DFT results

Compound & Space group & System & Functional & Remark & Result & experiment \\
\hline
rutile tin dioxide & P4$_{2}$/mnm, no. 136 & - & HSEsol & - & computed min. direct gap 2.672 eV & band gap 3.5 eV (approximate) \\
Ta2O5 & Cmmm & (010) surface, 13.1 Å film & DFT-PBEsol & - & electron affinity χ 4.80 eV & Ta2O5 (phase not stated): electron affinity 3.3 eV \\
orthorhombic ordered Ge$_{0.2}$Si$_{0.8}$ & Imma, no. 74 & germanium-site indium, 1-in-6 replacement & DFT-PBE & - & substitution energy E$_{sub}$ 1.34 eV & - \\
cubic Si$_{4}$GeC$_{3}$ & P-43m, no. 215 & - & PET-OMAD-S (machine-learned potential) & - & maximum zone-centre phonon frequency ω$_{max}$ of the modelled cell 663.2 1/cm; mixing enthalpy with respect to F-43m SiC and F-43m SiGe 367.8 meV atom⁻¹ & - \\
CaCd3Ge & P4/nmm & - & DFT-PBEsol & - & formation enthalpy -0.21 eV/atom & - \\
tetragonal titanium nitride (TiN) & I4/mmm, no. 139 & at a (001) biaxial strain of -1% & DFT (LDA) & - & D(E) averaged from about 0.4 eV below to about 0.4 eV above E$_{F}$ 0.387 states/eV per atom & - \\
triclinic tin(IV) pyrophosphate (SnP$_{2}$O$_{7}$) & P-1, no. 2 & oxygen-site arsenic (site 5 of 7), 1-in-28 replacement & HSE03 & - & computed largest energy gap near the Fermi level 2.339 eV; computed energy gap between occupied and unoccupied states 2.339 eV; net spin magnetisation per cell 1 μB; maximum spin magnetic moment on a single atom 0.331 μB & - \\
Zr3PtS4Te4 & Pm & neutral Pt-on-Zr antisite (site 1 of 3), 24-atom cell, from the pure elements & r²SCAN+rVV10 & doubtful: it includes the strain energy of another functional's geometry & formation energy E$_{f}$ 3.65 eV & - \\
Pd & Fm-3m & (111) surface, 11.4 Å film & optB88-vdW & - & D(E) averaged from about 0.2 eV below to about 0.2 eV above E$_{F}$ 2.304 states/eV per atom & - \\
orthorhombic RhIrO$_{4}$ & Cmmm, no. 65 & (100)-oriented surface, thickness t = 9.6 Å & revPBE & - & D(E) averaged from about 0.2 eV below to about 0.2 eV above E$_{F}$ 0.729 states/eV per atom & - \\
orthorhombic AuSn & Cmcm, no. 63 & neutral gold vacancy defect, -1.5% biaxial (11-20) strain, 32-atom supercell, Sn-rich conditions & PET-OMat-S (machine-learned potential) & - & formation energy E$_{f}$ 0.18 eV & - \\
YRuBi & F-43m & (110) surface, 11.8 Å film & MACE-MPA-0 (machine-learned potential) & - & specific surface energy 0.75 J m⁻² & - \\